DFT results

When the reactant adduct in the vapor-phase protolysis step Hf(OH)₃F + H₂O → Hf(OH)₄ + HF (singlet) is calculated with PBE0-D3(BJ)//ωB97X-D3(BJ) (remark: not checked against measurements), the enthalpy relative to the separated reactants at 298 K is -53.8 kJ/mol.
We ran PW6B95-D3(BJ)//ωB97X-D3(BJ) on the product complex of the gas-phase ligand exchange Ta(N(CH3)2)5 + Al(CH3)3 → Ta(N(CH3)2)4(CH3) + Al(N(CH3)2)(CH3)2 (singlet) (remark: not checked against measurements) and found that its enthalpy relative to the separated reactants at 298 K is -93.5 kJ/mol.
When the initial complex of NbHCl₄ with AlH₃ on the gas-phase ligand-exchange pathway to NbH₂Cl₃ + AlH₂Cl (singlet) is calculated with ωB97M-V//ωB97X-D3(BJ) (remark: not checked against measurements), the enthalpy relative to the separated reactants at 298 K is -98.0 kJ/mol.
When the product complex (PC) for the ligand exchange SiBr₂(CH₃)₂(g) + Al(CH₃)₃(g) → SiBr(CH₃)₃(g) + Al(CH₃)₂Br(g) (singlet) is calculated with ωB97M-V//ωB97X-D3(BJ) (remark: not checked against measurements), the enthalpy relative to the separated reactants at 298 K is -127.8 kJ/mol.
When the initial complex of MoH₂Cl₂ with AlH₃ on the gas-phase ligand-exchange pathway to MoH₃Cl + AlH₂Cl (triplet) is calculated with PBE0-D3(BJ)//ωB97X-D3(BJ) (remark: not checked against measurements), the enthalpy relative to the separated reactants at 298 K is -145.9 kJ/mol.
When the product complex in the MoCl₄ + GeH₃Cl abstraction channel of the gas-phase MoCl₅ + GeH₃ reaction (triplet) is calculated with ωB97M-V//ωB97X-D3(BJ) (remark: not checked against measurements), the enthalpy relative to the separated reactants at 298 K is -279.4 kJ/mol.
We ran ωB97M-V//ωB97X-D3(BJ) on the reactant complex of the gas-phase oxygen transfer RuCl2(CO)2 + N2O → RuOCl2(CO)2 + N2 (singlet) (remark: not checked against measurements) and found that its enthalpy relative to the separated reactants at 298 K is -53.9 kJ/mol.
When the entrance-channel complex of the protolysis InF₃(g) + CH₃CH(CH₃)OH(g) → In(CH₃CH(CH₃)O)F₂(g) + HF(g) (singlet) is calculated with ωB97M-V//ωB97X-D3(BJ) (remark: not checked against measurements), the enthalpy relative to the separated reactants at 298 K is -123.4 kJ/mol.
When the product complex (PC) for the ligand exchange HfI₄(g) + GeH₄(g) → HfHI₃(g) + GeH₃I(g) (singlet) is calculated with PW6B95-D3(BJ)//ωB97X-D3(BJ) (remark: not checked against measurements), the enthalpy relative to the separated reactants at 298 K is 84.4 kJ/mol.
When the initial complex of MoF₅ with BCl₃ on the gas-phase ligand-exchange pathway to MoClF₄ + BCl₂F (doublet) is calculated with r²SCAN-D4//ωB97X-D3(BJ) (remark: not checked against measurements), the enthalpy relative to the separated reactants at 298 K is -18.6 kJ/mol.
When the product complex of the gas-phase abstraction Sc(N(CH3)2)3 + NH2 → Sc(CH3NCH2)(N(CH3)2)2 + NH3 (doublet) is calculated with PBE0-D3(BJ)//ωB97X-D3(BJ) (remark: not checked against measurements), the enthalpy relative to the separated reactants at 298 K is -196.9 kJ/mol.
When the reactant adduct in the vapor-phase protolysis step Ru(NH₂)₂Cl₂ + NH₃ → Ru(NH₂)₃Cl + HCl (singlet) is calculated with ωB97M-V//ωB97X-D3(BJ) (remark: not checked against measurements), the enthalpy relative to the separated reactants at 298 K is -137.9 kJ/mol.
We ran PW6B95-D3(BJ)//ωB97X-D3(BJ) on the product complex (PC) for the ligand exchange ReCl₅(g) + SiH₂Cl₂(g) → ReHCl₄(g) + SiHCl₃(g) (triplet) (remark: not checked against measurements; strong spin-orbit coupling is left out) and found that its enthalpy relative to the separated reactants at 298 K is -39.9 kJ/mol.
When the reactant complex of the gas-phase abstraction Rh(EtCp)(chd) + Br → Rh(cyclo[CH2CHCHCHCHCH])(EtCp) + HBr (doublet; chd: 1,3-cyclohexadiene) is calculated with ωB97M-V//ωB97X-D3(BJ) (remark: not checked against measurements), the enthalpy relative to the separated reactants at 298 K is -130.9 kJ/mol.
When the product-side complex in the gas-phase protolytic ligand exchange HfH(CH₃O)₃ + H₂ → HfH₂(CH₃O)₂ + CH₃OH (singlet) is calculated with ωB97M-V//ωB97X-D3(BJ) (remark: not checked against measurements), the enthalpy relative to the separated reactants at 298 K is 104.2 kJ/mol.
We ran PBE0-D3(BJ)//ωB97X-D3(BJ) on the reactant complex of the gas-phase oxygen transfer Ru(CH2CHCHCH2)(CO)2 + N2O → RuO(CH2CHCHCH2)(CO)2 + N2 (singlet) (remark: not checked against measurements) and found that its enthalpy relative to the separated reactants at 298 K is -22.8 kJ/mol.